Calculated properties

[ωB97X-D3(BJ)] gaseous TaCl4(O2CH), name: tetrachloro(formato)tantalum: q_Hirshfeld(Ta) = 0.65 e, least positive chlorine partial atomic charge (Hirshfeld) = -0.15 e, maximum Hirshfeld atomic charge q_max(Cl) = -0.10 e, Hirshfeld charge on the formato ligand = -0.15 e
[ωB97X-D3(BJ)] gaseous Ta(NtBu)(NEt2)3⁻, doublet, anion of: (tert-butylimido)tris(diethylamido)tantalum (TBTDET) (remark: the ion is at best metastable): q_Hirshfeld(Ta) = 0.56 e, tert-butylimide ligand charge (Hirshfeld) = -0.53 e, least positive Hirshfeld charge on one diethylamido ligand = -0.38 e, most positive Hirshfeld charge on one diethylamido ligand = -0.30 e, net Hirshfeld spin population at the Ta site = 0.76, Hirshfeld spin population on the NtBu ligand = 0.02
[ωB97X-D3(BJ)] gaseous TaMe5⁻, doublet, anion of: pentamethyltantalum: q_Hirshfeld(Ta) = 0.52 e, least positive Hirshfeld group charge among the methyl ligands = -0.34 e, q_max (Hirshfeld, single CH3 ligand) = -0.25 e, net Hirshfeld spin population at the Ta site = 0.80, lowest methyl ligand spin population (Hirshfeld) = 0.03, highest Hirshfeld spin density on any one methyl ligand = 0.05
[ωB97X-D3(BJ)] gaseous TaOI⁻, doublet, anion of: iodooxotantalum: q_Hirshfeld(Ta) = -0.13 e, q_Hirshfeld(O) = -0.48 e, q_Hirshfeld(I) = -0.38 e, net Hirshfeld spin population at the Ta site = 0.98, net Hirshfeld spin population at the O site = -0.02, net Hirshfeld spin population at the I site = 0.04
[ωB97X-D3(BJ)] gaseous Ta(NEt)Br3, name: tribromo(ethylimido)tantalum: q_Hirshfeld(Ta) = 0.55 e, Hirshfeld charge on the ethylimido ligand = -0.17 e, Hirshfeld net atomic charge on each bromine = -0.13 e
[ωB97X-D3(BJ)] gaseous Ta(NMe2)⁻, quartet, anion of: (dimethylamido)tantalum: q_Hirshfeld(Ta) = -0.61 e, Hirshfeld charge of the dimethylamido group = -0.39 e, net Hirshfeld spin population at the Ta site = 2.90, Hirshfeld spin density on the NMe2 ligand = 0.10
[ωB97X-D3(BJ)] gaseous TaCl4(OSiH3)⁺, doublet, cation of: tetrachloro(siloxo)tantalum: q_Hirshfeld(Ta) = 0.75 e, least positive chlorine partial atomic charge (Hirshfeld) = -0.02 e, maximum Hirshfeld atomic charge q_max(Cl) = 0.09 e, Hirshfeld charge on the siloxo ligand = 0.11 e, net Hirshfeld spin population at the Ta site = 0.01, minimum stockholder (Hirshfeld) spin population at an individual Cl atom = 0.00
[ωB97X-D3(BJ)] gaseous TaMe4⁺, singlet, cation of: tetramethyltantalum: q_Hirshfeld(Ta) = 0.92 e, sum of Hirshfeld atomic charges within each CH3 ligand = 0.02 e
[ωB97X-D3(BJ)] gaseous TaHCl3⁻, triplet, anion of: trichlorohydridotantalum: q_Hirshfeld(Ta) = 0.22 e, q_Hirshfeld(H) = -0.20 e, Hirshfeld net atomic charge on each chlorine = -0.34 e, net Hirshfeld spin population at the Ta site = 1.66, net Hirshfeld spin population at the H site = 0.04, unpaired spin population on each chlorine from Hirshfeld analysis = 0.10
[ωB97X-D3(BJ)] gaseous Ta(OMe)4⁻, singlet, anion of: tetramethoxotantalum: q_Hirshfeld(Ta) = 0.28 e, q_Hirshfeld per OCH₃ ligand = -0.32 e
[ωB97X-D3(BJ)] gaseous Ta(NtBu)(OH)⁺, doublet, cation of: (tert-butylimido)(hydroxo)tantalum: q_Hirshfeld(Ta) = 1.03 e, tert-butylimide ligand charge (Hirshfeld) = 0.00 e, net Hirshfeld charge of the hydroxide ligand = -0.03 e, net Hirshfeld spin population at the Ta site = 1.02, Hirshfeld spin population on the NtBu ligand = -0.02, Hirshfeld Nα − Nβ for the hydroxo ligand = 0.01
[ωB97X-D3(BJ)] gaseous Ta(NtBu)(OH)2, name: (tert-butylimido)dihydroxotantalum: q_Hirshfeld(Ta) = 0.66 e, tert-butylimide ligand charge (Hirshfeld) = -0.30 e, Hirshfeld charge per hydroxo ligand = -0.18 e, net Hirshfeld spin population at the Ta site = 0.98, Hirshfeld spin population on the NtBu ligand = 0.00, spin population on each coordinated hydroxide from Hirshfeld analysis = 0.01
[ωB97X-D3(BJ)] gaseous Ta(NEtMe)2⁻, triplet, anion of: bis(ethylmethylamido)tantalum (remark: a ground state's spin is unsure): q_Hirshfeld(Ta) = -0.21 e, Hirshfeld charge on each ethylmethylamido ligand = -0.40 e, net Hirshfeld spin population at the Ta site = 1.91, Hirshfeld spin population on each ethylmethylamido ligand = 0.05
[ωB97X-D3(BJ)] gaseous TaCl5(thf), name: pentachloro(tetrahydrofuran)tantalum: q_Hirshfeld(Ta) = 0.57 e, least positive chlorine partial atomic charge (Hirshfeld) = -0.18 e, maximum Hirshfeld atomic charge q_max(Cl) = -0.11 e, Hirshfeld charge on the tetrahydrofuran ligand = 0.26 e
[ωB97X-D3(BJ)] gaseous Ta(NH2)2, name: diamidotantalum: q_Hirshfeld(Ta) = 0.24 e, charge on each amido ligand (Hirshfeld) = -0.12 e, net Hirshfeld spin population at the Ta site = 0.99, Hirshfeld spin population ρs of each NH₂ ligand = 0.01
[ωB97X-D3(BJ)] gaseous Ta(SiH3)Cl4⁻, doublet, anion of: tetrachloro(silyl)tantalum: q_Hirshfeld(Ta) = 0.34 e, Hirshfeld charge of the silyl group = -0.25 e, least positive chlorine partial atomic charge (Hirshfeld) = -0.32 e, maximum Hirshfeld atomic charge q_max(Cl) = -0.23 e, net Hirshfeld spin population at the Ta site = 0.78, Hirshfeld spin on the silyl ligand = 0.04
[ωB97X-D3(BJ)] gaseous TaS⁻, triplet, anion of: tantalum monosulfide: q_Hirshfeld(Ta) = -0.43 e, q_Hirshfeld(S) = -0.57 e, net Hirshfeld spin population at the Ta site = 2.04, net Hirshfeld spin population at the S site = -0.04
[ωB97X-D3(BJ)] gaseous Ta(SH)3⁺, doublet, cation of: tris(sulfanyl)tantalum: q_Hirshfeld(Ta) = 0.63 e, Hirshfeld charge on each SH ligand = 0.12 e, net Hirshfeld spin population at the Ta site = 1.01, Hirshfeld spin population on each sulfanyl ligand = 0.00
[ωB97X-D3(BJ)] gaseous TaF5(NH3)⁺, doublet, in loosely held pieces, cation of: amminepentafluorotantalum: q_Hirshfeld(Ta) = 1.09 e, least positive fluorine partial atomic charge (Hirshfeld) = -0.22 e, maximum Hirshfeld atomic charge q_max(F) = -0.17 e, net Hirshfeld spin population at the Ta site = 0.00, unpaired spin population on each fluorine from Hirshfeld analysis = 0.00
[ωB97X-D3(BJ)] gaseous TaF5(C2H4)⁺, doublet, in loosely held pieces, cation of: (ethylene)pentafluorotantalum (remark: DFT may falsely share the charge between the ion's pieces): q_Hirshfeld(Ta) = 1.10 e, least positive fluorine partial atomic charge (Hirshfeld) = -0.18 e, maximum Hirshfeld atomic charge q_max(F) = -0.16 e, net Hirshfeld spin population at the Ta site = 0.01, minimum stockholder (Hirshfeld) spin population at an individual F atom = 0.00, highest Hirshfeld spin population among the fluorine atoms = 0.09
[ωB97X-D3(BJ)] gaseous TaCl3(OMe)⁻, singlet, anion of: trichloro(methoxo)tantalum: q_Hirshfeld(Ta) = 0.19 e, Hirshfeld net atomic charge on each chlorine = -0.31 e, net Hirshfeld charge on the methoxide ligand = -0.24 e
[ωB97X-D3(BJ)] gaseous TaF3(OH)⁺, singlet, cation of: trifluoro(hydroxo)tantalum: q_Hirshfeld(Ta) = 1.31 e, Hirshfeld net atomic charge on each fluorine = -0.12 e, net Hirshfeld charge of the hydroxide ligand = 0.05 e
[ωB97X-D3(BJ)] gaseous TaF4(NHtBu), name: (tert-butylamido)tetrafluorotantalum: q_Hirshfeld(Ta) = 0.92 e, least positive fluorine partial atomic charge (Hirshfeld) = -0.23 e, maximum Hirshfeld atomic charge q_max(F) = -0.22 e, Hirshfeld charge on the tert-butylamido ligand = -0.01 e
[ωB97X-D3(BJ)] gaseous TaCl4(OSiMe3)⁺, doublet, in loosely held pieces, cation of: tetrachloro(trimethylsiloxo)tantalum: q_Hirshfeld(Ta) = 0.74 e, least positive chlorine partial atomic charge (Hirshfeld) = -0.02 e, maximum Hirshfeld atomic charge q_max(Cl) = -0.01 e, net Hirshfeld spin population at the Ta site = 0.01, unpaired spin population on each chlorine from Hirshfeld analysis = 0.00